Crystal & Symmetry & Functional & V/N [Å³ per atom] \\
\hline
HgIrS4 & P2/m & r2SCAN+D3(BJ)-ATM+SOC & 19.3 \\